DFT results

rhombohedral ordered YGa$_{0.5}$In$_{0.5}$N$_{2}$ (R3m) | DFT (PBEsol) | computed smallest valence-to-conduction band gap at the same k-point: 1.172 eV
monoclinic Sc2 Se2 Te2 Zn1 (C2) | DFT (PBEsol) | computed smallest valence-to-conduction band gap at the same k-point: 1.413 eV